Calculated properties

RhSi (Pnma), added Ag atom, having taken the site of one Rh, which it pushed off by r²SCAN => partial charge on silver from Bader analysis -0.05 e, Ag site moment, m(Ag) 0 Bohr magnetons, relaxation volume 24.2 Å3, shortest Ag-Si interatomic distance 2.48 Å, shortest Ag-Rh interatomic distance 2.72 Å
Ag interstitial in a-InGaZnO₄, charge +1, mean over cells by r²SCAN (remark: a learned potential made the glass) => Bader charge of silver (Ag) at the beginning of the diffusion hop 0.60 e, initial-state total magnetic moment for migration 0.0 Bohr magnetons, distance between Ag and the closest neighboring atom in the initial configuration for migration 2.23 Å, E_strain(IS) of the amorphous host, migration 0.76 eV
Ag interstitial in a-In₂O₃, charge +2, mean over cells' lowest sites by r²SCAN (remark: a learned potential made the glass) => atoms-in-molecules (AIM) charge on Ag 0.86 e, total magnetization 1 Bohr magnetons